orthorhombic La$_{3}$FePbO$_{8}$ (Cmcm) by r2SCAN => maximum spin magnetic moment on a single atom 3.930 Bohr magnetons
trigonal NbTa$_{2}$O$_{6}$ (P-3m1), +2.4% biaxial strain in the (0001) plane, other dimensions held by PBE (remark: without LO-TO splitting) => top zone-centre optical mode 550 cm-1
orthorhombic Si$_{2}$GeSn (Pmm2), +1% biaxial strain in the (001) plane by GFN1-xTB (tight binding) => E$_{strain}$ 1.435 meV per atom, mean in-plane stress σ$_{∥}$ (positive = tensile) 0.913 GPa
tetragonal PbGeHf$_{2}$O$_{6}$ (P4/mmm) by PBEsol (remark: doubtful) => m$_{h}$* (harmonic average over directions) 1.634 mₑ
SnSiO4 (Cmmm) by PBE => theoretical lowest direct band-gap energy E$_{dir}$ 1.786 eV
orthorhombic Ta$_{2}$NbN$_{3}$ (Imm2), -1.2% biaxial strain in the (001) plane by r2SCAN => V/N 11 Å³/atom
rhombohedral LiPrTl$_{2}$ (R-3m), -3.6% biaxial strain in the (10-10) plane, other dimensions held by PBE => mean density of states in a window of roughly ±0.4 eV centred on E$_{F}$ 1.593 states/eV per atom, maximum spin magnetic moment on a single atom 2.115 Bohr magnetons, E$_{strain}$ 39.81 meV per atom, mean in-plane stress σ$_{∥}$ (positive = tensile) -3.401 GPa
anti-CdCl2-type cesium monoxide by HSE06@PBE => theoretical band gap 2.3 eV [lab value: band gap = 2.0 eV (approximate)]
trigonal LaAgOS (lanthanum silver oxysulfide) (P3m1), +4.5% shear strain between [1-100] and [0001] by PET-OMat-S (machine-learned potential) => E$_{strain}$ 1.194 meV per atom, σ$_{shear}$ 0.391 GPa
rhombohedral Li$_{2}$BiNbO$_{6}$ (R3), +1.5% uniaxial strain along [0001] by LDA (remark: doubtful) => m$_{h}$* (harmonic average over directions) 2.212 mₑ
AuCu3-type YIn$_{3}$ by r2SCAN => bulk modulus K 60 GPa
tetragonal LaPd$_{2}$Ge$_{2}$ (I4/mmm), at 8 GPa by r2SCAN (remark: doubtful) => c-axis length 9.968 Å [lab value: LaPd2Ge2 (CeAl2Ga2 type, I4/mmm) at ambient pressure: a = 4.338, c = 10.063 Å]